DFT results

- Ag2MnSnS4 (space group I-4, no. 82): r²SCAN and HSE06 single-crystal elastic constant C11 69.3 GPa, single-crystal elastic constant C12 52.8 GPa, single-crystal elastic constant C13 51.9 GPa, single-crystal elastic constant C33 67.5 GPa, single-crystal elastic constant C44 18.6 GPa, single-crystal elastic constant C66 22.4 GPa
- BiB2O4(OH) (space group P31, no. 144): DFT-r2SCAN single-crystal elastic constant C15 -1.4 GPa
- Au2In2Se3S (space group C2): r²SCAN+rVV10 and r²SCAN single-crystal elastic constant C46 8.6 GPa
- Zn2SnSiP4 (space group I-4): DFT-r2SCAN single-crystal elastic constant C16 -0.9 GPa